{"formula": "LiNiSeTe", "sg": "R3m", "case": "under an applied pressure of 12 GPa", "xc": "PET-OMat-S (machine-learned potential)", "volume per atom [Å³/atom]": 16.1}
{"formula": "rock-salt NaCl", "sg": "Fm-3m", "case": "-3% uniaxial strain along [111]", "xc": "DFT (PBEsol)", "ε(0)": 5.7, "measured": "unstrained NaCl (Fm-3m): static permittivity = 6.1"}
{"formula": "Mn7CoO12", "sg": "R-3", "xc": "PBE+U", "volume per atom [Å³/atom]": 10.4}
{"formula": "ZrHfSi4", "sg": "F222", "xc": "revPBE", "remark": "doubtful: it includes the strain energy of another functional's geometry", "E_form [eV/atom]": -0.51}
{"formula": "GaBi", "sg": "P63/mmc", "xc": "DFT (PBE)", "volume per atom [Å³/atom]": 27.8}
{"formula": "WRe3Se2Te6", "sg": "P3m1", "xc": "DFT (LDA)", "net magnetic moment μ [Bohr magnetons per atom]": 0.08}
{"formula": "ZnTlGaO4", "sg": "R3m", "case": "+2% uniaxial strain along [11-20]", "xc": "DFT (PBE)", "a-axis lattice constant [Å]": 3.426, "cell length c [Å]": 26.13, "theoretical density [g/cm3]": 7.467, "average nearest-neighbor distance [Å]": 2.019, "minimum first-shell distance around Zn [Å]": 2.004, "longest Zn–neighbour distance in the first coordination sphere [Å]": 2.049}
{"formula": "TbLaTe6", "case": "ultrathin sheet", "xc": "DFT (PBEsol)", "work function Φ [eV]": 4.91}